Computed values

transition-state theory on r2SCAN+rVV10 run on Ru(0001) (clean surface), bis(ethylcyclopentadienyl)ruthenium adsorbed on a full inhibitor layer of trichloro(propyl)silane (bound by Si(nPr)Cl3 → SiC3H7Cl* + 2 Cl*; 1.3 per nm²), supercell area of 1.57 nm² (remark: not checked against measurements; with estimated vibrations) finished: Arrhenius activation energy for molecular desorption (250 °C) = 1.98 eV, lg(A/s⁻¹) for desorption of the undissociated molecule, T = 250 °C = 18.5, log10 of the rate coefficient for molecular desorption in s⁻¹ at 150 °C = -5.1, log10 of the rate coefficient for molecular desorption in s⁻¹ at 250 °C = -0.6, log10 of the rate coefficient for molecular desorption in s⁻¹ at 350 °C = 2.5
transition-state theory on optB88-vdW//r2SCAN+rVV10 run on methyl-functionalized amorphous SiO2 (model of SiOCH) with 2.8 Si-CH3/nm² and 1.4 OH/nm², GeH4 adsorbed, supercell area of 1.45 nm² (remark: not checked against measurements; one patch of a glass that a learned potential made; the slab may have a lower form) finished: Arrhenius activation energy for molecular desorption (250 °C) = 0.31 eV, log10 of the rate coefficient for molecular desorption in s⁻¹ at 150 °C = 10.2, log10 of the rate coefficient for molecular desorption in s⁻¹ at 250 °C = 10.9, log10 of the rate coefficient for molecular desorption in s⁻¹ at 350 °C = 11.4, log10 of the rate coefficient for molecular desorption in s⁻¹ at 450 °C = 11.7
transition-state theory on optB88-vdW//r2SCAN+rVV10 run on W(110) (clean surface), tetrakis(dimethylamido)hafnium adsorbed on a full inhibitor layer of 1,2,4-triazole (bound by triazole → C2H3N3*; 2.7 per nm²), supercell area of 1.48 nm² (remark: not checked against measurements; with estimated vibrations) finished: Arrhenius activation energy for molecular desorption (250 °C) = 1.59 eV, log10 of the rate coefficient for molecular desorption in s⁻¹ at 150 °C = 4.7, log10 of the rate coefficient for molecular desorption in s⁻¹ at 250 °C = 8.4, log10 of the rate coefficient for molecular desorption in s⁻¹ at 350 °C = 10.8
transition-state theory on HSE06-D3(BJ)//r2SCAN+rVV10 run on a-Si3N4 with 4.3 NH2/nm² and 4.3 NH/nm², (2,4-dimethylpentadienyl)(ethylcyclopentadienyl)ruthenium adsorbed on a full inhibitor layer of acetic acid (bound by AcOH + NH2* → C2H3O2* + NH3; 4.3 per nm²), less one molecule per cell,, supercell area of 1.16 nm² (remark: not checked against measurements; one patch of a glass that a learned potential made; the slab has a lower form; with estimated vibrations) finished: Arrhenius activation energy for molecular desorption (250 °C) = 0.95 eV, log10 of the rate coefficient for molecular desorption in s⁻¹ at 150 °C = 7.5, log10 of the rate coefficient for molecular desorption in s⁻¹ at 250 °C = 9.7, log10 of the rate coefficient for molecular desorption in s⁻¹ at 350 °C = 11.2